Computed values

At the DFT-LDA level, vanadium ditelluride (VTe2) in P63mc shows a net moment of 0.0 μB/atom. At the DFT (PBEsol) level, O8 V1 W3 in Immm shows a net moment of 0.1 μB/atom. At the DFT-LDA level, Au2 Cr1 in I4/mmm shows a net moment of 0.0 μB/atom. According to DFT (r2SCAN), Co1 F6 Hg1 Mn1 in P42nm has a net moment of 0.9 μB/atom. Experimentally, FePd (disordered fcc, Fm-3m) has a saturation moment per atom of 1.5 μB (298 K, atomically disordered). At the rMS-RPBEl level, iron palladium (FePd) in R-3m shows a net moment of 1.7 μB/atom. According to v2-sregTM, Fe2 O3 Pr2 Se2 in I4/mmm (-3% biaxial strain parallel to (001)) has a net moment of 1.2 μB/atom. According to DFT (PBEsol), Al1 Ba1 O4 Pr1 in Fmm2 has a net moment of 0.3 μB/atom. According to hybrid DFT (HSE06), corundum-type vanadium(III) oxide (+1% biaxial strain parallel to (11-20)) has a net moment of 0.8 μB/atom.